Computed values

Crystal  Space group  Functional  Density [g/cm³]  Energy above competing phases [meV/atom]  Cohesive energy [eV/atom]
WSr$_{3}$N$_{4}$  P$\bar{4}$2$_{1}$c, tetragonal  PBE  5.88  69  5.13